| Formula | Symmetry | Case | Functional | Remark | Result | experiment |
|---|---|---|---|---|---|---|
| monoclinic NiAl4 | C2/m, monoclinic | at 10 GPa | DFT (PBE) | - | DOS near EF (about ±0.2 eV) 0.339 states/eV per atom | - |
| tetragonal TiHfCN | P4/mmm, tetragonal | -2.4% biaxial strain in the (100) plane | DFT (PBE) | - | DOS near EF (about ±0.2 eV) 0.295 states/eV per atom; mean Fermi velocity ⟨vF⟩ 6.652 10⁵ m/s; elastic strain energy 24.86 meV/atom; average in-plane stress (tensile positive) -15.16 GPa | - |
| orthorhombic ordered Nb0.5Ta0.5Si | Immm, orthorhombic | - | DFT (PBE) | - | DOS near EF (about ±0.2 eV) 0.468 states/eV per atom; mean Fermi velocity ⟨vF⟩ 7.530 10⁵ m/s | - |
| orthorhombic ordered WGe0.5Si1.5 | Amm2, orthorhombic | +1.6% biaxial strain in the (001) plane | r2SCAN meta-GGA | doubtful | DOS near EF (about ±0.2 eV) 0.080 states/eV per atom | - |
| orthorhombic La2ScV | Pmm2, orthorhombic | on the lattice of La2ScNb | DFT-LDA | - | DOS near EF (about ±0.2 eV) 1.788 states/eV per atom; DOS spin polarization near EF -0.27 %; largest on-site spin moment 1.226 μ_B | - |
| Al2Cu | C2/m | -0.5% biaxial strain in the (001) plane | DFT (PBEsol) | - | DOS near EF (about ±0.2 eV) 0.281 states/eV per atom | - |
| orthorhombic Na4Au3 | Cmmm, orthorhombic | +1% biaxial strain in the (001) plane, other dimensions held | revPBE | - | DOS near EF (about ±0.2 eV) 0.259 states/eV per atom | - |
| cubic Ta (tantalum) | Im-3m, cubic | - | DFT (PBE) | - | DOS near EF (about ±0.2 eV) 1.352 states/eV per atom; mean Fermi velocity ⟨vF⟩ 5.885 10⁵ m/s; Hill shear modulus 65.37 GPa; E_Hill 176.5 GPa; second-order elastic constant C11 265.6 GPa; second-order elastic constant C12 161.9 GPa | shear modulus = 68.34 GPa (298 K, average of experimental values), Young's modulus = 186 GPa (wire), C11 = 266 GPa (bcc, 298 K), C12 = 157.4 GPa (single crystal, 300 K, adiabatic) |
| hexagonal ScBN2 | P-6m2, hexagonal | - | r²SCAN+rVV10 | - | DOS near EF (about ±0.2 eV) 0.431 states/eV per atom; mean Fermi velocity ⟨vF⟩ 1.809 10⁵ m/s | - |
| Pd | Fm-3m | - | AM05 | - | DOS near EF (about ±0.2 eV) 2.123 states/eV per atom; mean Fermi velocity ⟨vF⟩ 2.955 10⁵ m/s; Hill shear modulus 56.47 GPa; E_Hill 155.2 GPa; second-order elastic constant C11 247.8 GPa; second-order elastic constant C12 183.2 GPa | shear modulus = 50 GPa (fcc, 298 K, annealed), Young's modulus = 124 GPa (fcc), C11 = 227.1 GPa (fcc, 298 K), C12 = 176.04 GPa (single crystal, 300 K) |
| MoFe2B4 | Immm | -1% uniaxial strain along [010] | DFT (PBEsol) | - | DOS near EF (about ±0.2 eV) 0.551 states/eV per atom; DOS spin polarization near EF -64.90 %; largest on-site spin moment 0.737 μ_B; elastic strain energy 0.895 meV/atom; axial stress under uniaxial loading (tensile positive) -3.005 GPa | - |
| tetragonal Cr2Nb2C3 | I4/mmm, tetragonal | - | DFT (PBEsol) | - | DOS near EF (about ±0.2 eV) 0.898 states/eV per atom; DOS spin polarization near EF 25.26 %; largest on-site spin moment 0.572 μ_B | - |
| rock salt vanadium monohydride | Fm-3m, cubic | - | DFT-LDA | - | DOS near EF (about ±0.2 eV) 0.784 states/eV per atom; mean Fermi velocity ⟨vF⟩ 3.138 10⁵ m/s | - |
| tetragonal PdPb2 | I4/mcm, tetragonal | +4.5% biaxial strain in the (001) plane, other dimensions held | DFT-LDA | - | DOS near EF (about ±0.2 eV) 0.565 states/eV per atom | - |
| tetragonal BaNiS2 | P4/nmm, tetragonal | +1% uniaxial strain along [110] | DFT (PBEsol) | - | DOS near EF (about ±0.2 eV) 0.501 states/eV per atom; elastic strain energy 0.847 meV/atom; axial stress under uniaxial loading (tensile positive) 1.409 GPa | - |
| tetragonal CaPd2P2 | I4/mmm, tetragonal | on the lattice of CaPd2As2 | DFT (PBE) | - | DOS near EF (about ±0.2 eV) 0.451 states/eV per atom; Drude plasma energy ħω_p averaged over directions 4.501 eV; Drude ħω_p (ab-plane component) 3.880 eV; c-axis unscreened plasma energy 5.538 eV; direction-averaged resistivity scaling figure of merit (ρ0λ) 14.26 10⁻¹⁶ Ω m²; basal-plane resistivity scaling figure of merit (ρ0λ) 18.23 10⁻¹⁶ Ω m² | - |